{"compound": "CCCCC* fragmentation step giving CCC* + C2* on an Ru(0001) slab", "method": "optB88-vdW//rev-vdW-DF2", "remark": "the same calculation in rev-vdW-DF2 missed its lab check; the barrier may be too low, as DFT didn't follow the whole path", "activation energy from the adsorbed reactant [eV]": 1.24}
{"compound": "H loss from adsorbed cyclopentadienyl to give cyclo[CCHCHCHCH]* and H* on Mo(111)", "method": "RPBE//rev-vdW-DF2", "activation energy from the adsorbed reactant [eV]": 1.05}